Computed values

crystal, symmetry, method, ΔEf [eV per atom]
Ga3In3PtGe2, "P-62m, hexagonal", r2SCAN meta-GGA, -0.09